PET-MAD-S 1.6 (machine-learned potential) gives Ru3CuSi2 in P4/mmm, #123 a V/N of 13 A^3/atom.
r²SCAN+rVV10 gives Sn2As2Te5 in P-3m1 (+2% biaxial strain in the (0001) plane, other dimensions held) a calculated electronic band gap of 0.2 eV.
DFT (PBEsol) predicts that Mg2CdZnO4 in P-42m, #111 has an incompressibility of 122 GPa.
r2SCAN meta-GGA gives ScInTe2 in R-3m, #166 a unit-cell edge length a of 4.236 Å, a cell parameter along the c axis of 23.87 Å, a mass density of 5.572 g/cm^3 and an average nearest-neighbor distance ⟨dNN⟩ of 3.061 Å.
r2SCAN meta-GGA gives ScGaN2 in P-3m1 (on the lattice of ScAlN2) an average nearest-neighbor distance ⟨dNN⟩ of 2.135 Å and an average nearest-neighbor distance at the 6-coordinate Ga site of 2.110 Å.
r2SCAN meta-GGA gives Ti3Ge5As in C2 a minimum optical phonon frequency ω_min at the Γ point (imaginary modes negative) of 106.7 cm^-1.
DFT (PBEsol) predicts that AgCuHgSnTe4 in I-4 (at 6 GPa) has a V/N of 28 A^3/atom.
MACE-MPA-0 (machine-learned potential) predicts that Ta3Nb5Pt2 in Amm2, #38 has a transverse elastic wave velocity in the polycrystal of 2.024 km/s and a Debye temperature from elastic wave velocities of 261.1 K.
HSE06 hybrid DFT predicts that Pd2CuIn in P4/mmm (remark: doubtful: it includes the strain energy of another functional's geometry) has a ΔEf of -0.6 eV atom⁻¹.
HSE06 hybrid DFT predicts that Ba2LaZrO6 in C2/m, #12 (at p = 12 GPa) has a DOS near EF (about ±0.2 eV) of 0.646 states/eV per atom.
HSE12s gives Ti2FeIr2PdAl2 in P-4m2, #115 (+1% (001) biaxial strain) a magnetic moment per atom of 0.3 μB per atom.
DFT (PBEsol) gives CsSbCl6 in R-3 (+1.2% biaxial strain in the (0001) plane) an elastic strain energy of 0.342 meV atom⁻¹ and a mean in-plane stress (negative in compression) of 0.143 GPa.